Nb2W3Mo4 (P-3m1) / mBEEF (remark: doubtful: it includes the strain energy of another functional's geometry) / formation energy: -0.09 eV/atom
Sc3Cu (#71) / PBEsol / formation energy: -0.09 eV/atom
CaTaGe (#129) / optPBE-vdW (remark: doubtful: it includes the strain energy of another functional's geometry) / formation energy: -0.43 eV/atom
Ti4NiZn (#123) / r2SCAN+rVV10 (remark: doubtful: it includes the strain energy of another functional's geometry) / formation energy: -0.25 eV/atom
Cr2Rh3Zn (#123) / vdW-DF-C09 (remark: doubtful: it includes the strain energy of another functional's geometry) / formation energy: -0.06 eV/atom
ScSb5Se6Te3 (#8), free-standing 2D crystal, 1 layer / r2SCAN+rVV10 (remark: doubtful: it includes the strain energy of another functional's geometry) / formation energy: -0.45 eV/atom
CaOF (C2/m) / SevenNet-0 (machine-learned potential) / formation energy: -2.91 eV/atom
Mg3ZnS2Se2 (#6) / HSE06 / formation energy: -1.32 eV/atom
Fe2Pt2Ni3 (#12) / BEEF-vdW (remark: doubtful: it includes the strain energy of another functional's geometry) / formation energy: -0.10 eV/atom
Zr2TiGaC (#63) / HSE06 / formation energy: -0.75 eV/atom
RhPd (#164) / LDA (remark: doubtful: it includes the strain energy of another functional's geometry) / formation energy: 0.09 eV/atom
MoWO3 (#161) / HSE06 (remark: doubtful: it includes the strain energy of another functional's geometry) / formation energy: -1.62 eV/atom
BaCu2InSe2S2 (#42) / r2SCAN / formation energy: -0.89 eV/atom
Sb2AsTeS (#12) / rev-vdW-DF2 / formation energy: -0.15 eV/atom
TiPo (#194) / r2SCAN+D3(BJ)+SOC (remark: doubtful: it includes the strain energy of another functional's geometry) / formation energy: -0.13 eV/atom
Au3Sn4 (#12) / HSE06 (remark: doubtful: it includes the strain energy of another functional's geometry) / formation energy: -0.10 eV/atom